Compound  System  Method  Remark  Result
clean Mo(110)  reaction [C5H4N]* + Mo(PhEt)2 → [C5H4N]Mo(PhEt)* + PhEt (Mo(PhEt)2 = bis(ethylbenzene)molybdenum) at a full inhibitor layer of pyridine (bound by pyridine → C5H4N* + ½ H2; 4.6 per nm²), in-plane cell area 1.54 nm²  optB88-vdW//r2SCAN+rVV10  not checked against measurements; a structure isn't fully relaxed; from a constrained structure, not a true saddle  transition-state energy referenced to the reactants at infinite separation 2.42 eV; activation energy E_a referenced to the adsorbed state 3.40 eV
the gas-phase dissociative ionization e⁻ + RuCl3Br → RuCl2Br⁺ + Cl + 2 e⁻  -  PBE0-D3(BJ)//ωB97X-D3(BJ)  not checked against measurements; a ground state's spin is unsure  reaction threshold energy from thermochemistry at 0 K 11.78 eV